Crystal & Space group & System & Method & Strain energy E_s [meV atom⁻¹] & Tension-positive uniaxial stress [GPa] \\
\hline
IrCoAl2 & P4/mmm & uniaxial [110] strain of +2% & MACE-MPA-0 (machine-learned potential) & 4.670 & 5.845 \\